{"compound": "strontium lanthanum iron oxide SrLaFe2O6", "space_group": "P4/mmm", "system": "spin-polarized, FM", "method": "WC", "average DOS within approximately ±0.2 eV of the Fermi level [states/eV per atom]": 0.305, "spin polarization near the Fermi level [%]": -46.37, "largest atomic spin magnetic moment [μB]": 2.529}
{"compound": "molybdenum rhenium sulfide MoReS4", "system": "two-dimensional crystal, +1.6% in-plane biaxial strain", "method": "r2SCAN", "average DOS within approximately ±0.2 eV of the Fermi level [states/eV per atom]": 0.459, "E_strained − E_unstrained [meV/atom]": 2.209, "mean in-plane 2D stress (positive = tensile) [N/m]": 1.077}
{"compound": "niobium antimonide NbSb2", "space_group": "C2/m", "method": "SCAN", "remark": "doubtful", "average DOS within approximately ±0.2 eV of the Fermi level [states/eV per atom]": 0.147}
{"compound": "CaYSbS", "space_group": "P4/mmm", "method": "WC", "average DOS within approximately ±0.2 eV of the Fermi level [states/eV per atom]": 0.052}
{"compound": "vanadium niobium oxide VNbO4", "space_group": "P-4m2", "system": "P = 4 GPa", "method": "PBEsol", "average DOS within approximately ±0.2 eV of the Fermi level [states/eV per atom]": 0.349, "spin polarization near the Fermi level [%]": 84.22, "largest atomic spin magnetic moment [μB]": 1.698}
{"compound": "YNi2Si2", "space_group": "I4/mmm", "system": "at 6 GPa", "method": "PBEsol", "average DOS within approximately ±0.2 eV of the Fermi level [states/eV per atom]": 0.593}
{"compound": "PtNiGeSi", "space_group": "P21/m", "method": "PBEsol", "average DOS within approximately ±0.2 eV of the Fermi level [states/eV per atom]": 0.346}
{"compound": "chromium niobium telluride CrNbTe4", "system": "two-dimensional crystal", "method": "PBEsol", "average DOS within approximately ±0.2 eV of the Fermi level [states/eV per atom]": 0.462, "spin polarization near the Fermi level [%]": -15.32, "largest atomic spin magnetic moment [μB]": 2.548}
{"compound": "zirconium tantalum tungsten nitride ZrTaWN3", "space_group": "P3m1", "system": "P = 20 GPa", "method": "PBEsol", "average DOS within approximately ±0.2 eV of the Fermi level [states/eV per atom]": 0.400}
{"compound": "L10 NiFe", "space_group": "P4/mmm", "system": "+1.5% uniaxial strain along [001], other dimensions held", "method": "r2SCAN", "average DOS within approximately ±0.2 eV of the Fermi level [states/eV per atom]": 0.625, "Fermi velocity averaged over the Fermi surface [10⁵ m/s]": 4.953, "spin polarization near the Fermi level [%]": -52.44, "largest atomic spin magnetic moment [μB]": 2.950, "measured": "unstrained Fe0.5Ni0.5 (alloy, Fm-3m): ordered moment 2.54 μB (single crystal, for Fe, 300 K, disordered, neutron scattering)"}
{"compound": "ScGe2InTe5", "space_group": "P3m1", "method": "r2SCAN", "remark": "doubtful", "average DOS within approximately ±0.2 eV of the Fermi level [states/eV per atom]": 0.104}
{"compound": "FeCrO4", "system": "sheet, +3% uniaxial strain in its plane, at right angles to a shortest lattice vector, other dimensions held", "method": "PBEsol", "average DOS within approximately ±0.2 eV of the Fermi level [states/eV per atom]": 0.992, "spin polarization near the Fermi level [%]": -20.97, "largest atomic spin magnetic moment [μB]": 1.995, "E_strained − E_unstrained [meV/atom]": 7.164, "uniaxial membrane stress (negative in compression) [N/m]": 3.610}